crystal, system, method, WF [eV]
tantalum sulfide TaS2, "freestanding sheet, double layer, interlayer rotation 180°, S–S eclipsed across the interface", r²SCAN+D3(BJ), 5.13